Computed values

formula & symmetry & method & result \\
\hline
AgBr5FeK & C2/c & r²SCAN+U+rVV10 shifted to the HSE06 gap & calculated E_onset − E_g 0.01 eV; E_onset (direct absorption, α = 10/μm) 1.77 eV; direct absorption coefficient at 589 nm 7.6 per μm; ideal PCE at 0.5 μm absorber thickness (direct transitions only) 28.4 % \\
Ba2Pu2O7 & Imma & r2SCAN & abs(m_spin) on Pu (SOC) 2.52 μB \\